DFT results

TiN on InGaAs2(001) | r2SCAN with HSE06 band edges (remark: this method failed a lab check: a barrier's change between two contacts on one III–V crystal; this method failed a lab check: a barrier's change between two nitrides or other such compounds on Si or Ge) | electron barrier -0.01 eV | hole barrier 0.53 eV
Hf2WAu (space group P4/mmm), 197Au Mössbauer spectrum | r2SCAN | quadrupole splitting (Au) -2.39 mm/s | field gradient Vzz (Au) -22.5 ×10²¹ V/m² | field gradient's asymmetry (Au) 0.00
RbZn(HSeO3)2Cl (space group P2/c), native oxygen interstitial (O_i), under the most favorable growth conditions for the defect | r2SCAN with HSE06 band edges | formation energy with Fermi level at valence band top (charge +2) 0.43 eV
Hf2V3Mn (space group R-3m) | r2SCAN + spin-orbit coupling | orbital moments (spins along c, Mn) -0.017 μB | orbital moments (spins along a, Hf) 0.012 μB | orbital moments (spins along a, V) -0.061 μB